Calculated properties

- SnGeSe2 (Pmn21): DFT-HSE06 calculated E_g^dir 1.192 eV
- GaSb2Sc (R-3m): DFT-PBEsol mean density of states in a window of roughly ±0.2 eV centred on E_F 0.619 states/eV per atom, average band velocity magnitude at E_F 5.946 10⁵ m/s
- IrNiSi2Ti2 (P2_1/m), uniaxial [001] strain of +0.75%: DFT-PBE (remark: doubtful: the average over energy may be far from the value at the Fermi level itself, and can even change the other way) mean density of states in a window of roughly ±0.4 eV centred on E_F 0.673 states/eV per atom
- MnZnO2 (P3m1), spins alternating (10-10) planes: DFT-PBEsol calculated band gap 0.00 eV